DFT results

Formula	Symmetry	System	Theory	Theoretical smallest valence-to-conduction band gap at the same k-point [eV]
monoclinic CoTeBr	C2/m, monoclinic	-	HSE06	1.754
ScAgTe2	P2/m	-	rev-vdW-DF2	0.621
monoclinic SnSr2S3 (001)	C2/c, monoclinic	11.9 Å thick film	HSE06	2.494
trigonal ordered Mg0.25Cd0.75Se0.25Te0.75 (11-20)	P3m1, trigonal	11.3 Å thick film	HISS	2.597